DFT results

crystal  system  method  remark  result
single F atom adsorbed on the fcc Ir(111) surface in each periodic cell  simulation cell covering 102 Å² of surface  LAK + Boltzmann transport  the same calculation in r2SCAN missed its lab check  diffusivity of surface scattering, 1 - p (0 if perfectly specular) 0.578; Δρ·d per surface, thick-film limit 3.42 μΩ cm nm; σ_diff per defect 10.2 Å²; defect contribution to resistivity times film thickness, relative to the clean surface and normalized to 1 defect/nm² 0.61 μΩ cm nm
O adsorbed on Al-terminated NiAl(100) (CsCl structure, one adatom per cell)  simulation cell covering 131 Å² of surface  PBEsol + Boltzmann transport  the same calculation in r2SCAN missed its lab check on pure metals  diffusivity of surface scattering, 1 - p (0 if perfectly specular) 0.235; Δρ·d per surface, thick-film limit 2.69 μΩ cm nm; σ_diff per defect 27.7 Å²; defect contribution to resistivity times film thickness, relative to the clean surface and normalized to 1 defect/nm² 3.18 μΩ cm nm
Al-terminated θ-CuAl2(110) roughened by 0.75 monolayer of its own atoms on random lattice sites  mean of 2 samples, cut with its top layer 1.35 Å above the next (Al) layer, termination variant 1, 163 Å² surface cell  r2SCAN + Boltzmann transport  this method missed its lab check on pure metals  diffusivity of surface scattering, 1 - p (0 if perfectly specular) 0.873; current-direction-averaged slope of film resistivity versus inverse thickness per surface, thick-film limit 11.44 μΩ cm nm; thickness-normalized surface resistivity contribution, Δρ·t per surface, thick film, [001] current direction 10.65 μΩ cm nm; thickness-normalized surface resistivity contribution, Δρ·t per surface, thick film, [1-10] current direction 12.22 μΩ cm nm
annealed fcc Cu(100) surface with 7.8 randomly deposited Ti atoms per nm²  ensemble average over 2 supercells, each 102 Å² in surface area  r2SCAN + Boltzmann transport  this method missed its lab check; the added atoms have clustered  diffusivity of surface scattering, 1 - p (0 if perfectly specular) 1.012; Δρ·d per surface, thick-film limit 11.56 μΩ cm nm
Ru(10-11) surface of hcp Ru with one chemisorbed F atom per cell  cleavage plane chosen to leave the surface layer 0.34 Å above the adjacent layer, periodic surface cell of 105 Å²  PBEsol + Boltzmann transport  the same calculation in r2SCAN missed its lab check  diffusivity of surface scattering, 1 - p (0 if perfectly specular) 0.614; current-direction-averaged slope of film resistivity versus inverse thickness per surface, thick-film limit 5.56 μΩ cm nm; thickness-normalized surface resistivity contribution, Δρ·t per surface, thick film, [1-210] current direction 5.16 μΩ cm nm; thickness-normalized surface resistivity contribution, Δρ·t per surface, thick film, [10-1-2] current direction 5.96 μΩ cm nm; σ_diff per defect 10.0 Å²; defect contribution to resistivity times film thickness, relative to the clean surface and normalized to 1 defect/nm² 0.91 μΩ cm nm
(010) face of MnP-type PtSi with an isolated F adatom in each surface cell  simulation cell covering 134 Å² of surface  LAK + Boltzmann transport  the same calculation in r2SCAN missed its lab check on pure metals  diffusivity of surface scattering, 1 - p (0 if perfectly specular) 0.544; current-direction-averaged slope of film resistivity versus inverse thickness per surface, thick-film limit 15.58 μΩ cm nm; thickness-normalized surface resistivity contribution, Δρ·t per surface, thick film, [100] current direction 16.66 μΩ cm nm; thickness-normalized surface resistivity contribution, Δρ·t per surface, thick film, [001] current direction 14.51 μΩ cm nm; σ_diff per defect 30.1 Å²; defect contribution to resistivity times film thickness, relative to the clean surface and normalized to 1 defect/nm² 8.62 μΩ cm nm